Relaxed structures from a DFT study of the reaction N-H* + MoO2Cl2 → N-MoO2Cl* + HCl (first ligand exchange) on aminated monoclinic HfO2(001), with 3.8 bridging NH2 and 3.8 bridging OH per nm²

They can include metastable forms and reference structures, such as a clean host or a free molecule. Learned potentials proposed many of the starting structures, and made any amorphous part.

A slab (ClH23Hf32MoN8O66), relaxed in r2SCAN+rVV10 with the first 40 atoms held:
131
Lattice="10.179 0 0 0 10.3684 0 0 0 27.5" pbc="T T F"
H 4.284 1.05 6.001
H 9.374 1.047 6
H 4.287 6.232 6
H 9.374 6.232 6.001
H 3.098 2.048 6.49
H 8.188 2.046 6.488
H 3.101 7.232 6.486
H 8.187 7.23 6.488
N 3.767 1.36 6.815
N 8.857 1.359 6.814
N 3.769 6.544 6.813
N 8.856 6.543 6.815
O 4.429 3.962 7.258
O 9.518 3.962 7.258
O 4.428 9.146 7.258
O 9.518 9.146 7.258
H 0.518 0.019 7.366
H 5.608 0.019 7.366
H 0.519 5.203 7.366
H 5.607 5.203 7.37
O 1.145 0.739 7.639
O 6.235 0.739 7.64
O 1.146 5.925 7.638
O 6.234 5.924 7.642
Hf 2.993 4.974 8.156
Hf 8.082 4.974 8.157
Hf 2.992 10.159 8.157
Hf 8.083 10.158 8.157
Hf 5.071 2.413 8.383
Hf 10.161 2.412 8.382
Hf 5.071 7.597 8.383
Hf 10.16 7.597 8.383
O 1.775 3.385 8.637
O 6.864 3.384 8.637
O 1.775 8.568 8.637
O 6.864 8.569 8.637
O 3.574 1.24 9.471
O 8.664 1.239 9.471
O 3.574 6.424 9.47
O 8.663 6.423 9.471
O 4.042 3.898 9.773
O 9.126 3.897 9.777
O 4.039 9.082 9.771
O 9.128 9.079 9.774
O 0.781 1.694 10.327
O 5.87 1.693 10.327
O 0.778 6.877 10.33
O 5.874 6.874 10.331
Hf 2.466 2.777 10.655
Hf 7.549 2.781 10.659
Hf 2.464 7.958 10.65
Hf 7.555 7.961 10.66
Hf 4.695 0.225 11.105
Hf 9.788 0.223 11.107
Hf 4.708 5.402 11.113
Hf 9.785 5.407 11.112
O 1.325 4.308 11.355
O 6.414 4.299 11.385
O 1.323 9.49 11.354
O 6.411 9.489 11.358
O 3.13 1.334 12.044
O 8.213 1.338 12.047
O 3.133 6.516 12.043
O 8.211 6.518 12.068
O 3.631 3.837 12.326
O 8.714 3.846 12.342
O 3.622 9.023 12.32
O 8.712 9.024 12.331
O 0.331 0.861 13.008
O 5.435 0.872 13.007
O 0.339 6.044 13.01
O 5.433 6.048 13.024
Hf 2.054 4.937 13.261
Hf 7.16 4.955 13.304
Hf 2.049 10.13 13.258
Hf 7.154 10.145 13.251
Hf 4.298 2.403 13.72
Hf 9.375 2.407 13.722
Hf 4.267 7.577 13.699
Hf 9.377 7.569 13.73
O 0.913 3.43 13.994
O 5.999 3.464 14.045
O 0.887 8.651 14.012
O 5.974 8.652 14.007
O 2.717 1.27 14.6
O 7.802 1.27 14.614
O 2.705 6.454 14.598
O 7.781 6.455 14.68
O 3.194 3.932 14.886
O 8.313 3.94 14.941
O 3.182 9.115 14.891
O 8.262 9.127 14.905
O 10.055 1.787 15.732
O 4.957 7.007 15.734
O 10.056 7.011 15.695
O 4.958 1.824 15.757
Hf 6.708 8.001 15.925
Hf 1.694 2.731 15.959
Hf 6.779 2.758 15.989
Hf 1.685 7.934 15.984
Hf 3.728 0.215 16.222
Hf 8.854 0.205 16.217
Hf 3.737 5.393 16.216
Hf 8.893 5.417 16.325
O 0.554 4.414 16.574
O 5.598 9.67 16.643
O 5.613 4.463 16.677
O 0.509 9.615 16.68
H 6.221 0.03 16.919
H 1.109 5.094 17.025
H 1.122 10.318 17.023
O 2.296 1.214 17.134
O 7.415 1.198 17.132
H 6.19 5.137 17.085
O 2.333 6.414 17.124
O 7.383 6.545 17.222
N 2.973 3.812 17.538
N 8.002 3.805 17.569
N 2.977 9.009 17.551
N 7.977 8.993 17.623
H 3.639 3.123 17.869
H 8.713 3.154 17.887
H 3.633 8.308 17.875
O 9.574 6.128 18.296
H 7.428 9.573 18.262
H 2.455 4.118 18.355
H 7.524 4.103 18.413
H 2.44 9.286 18.366
Mo 8.528 7.487 18.743
Cl 10.097 8.726 19.908
O 7.424 7.127 19.96
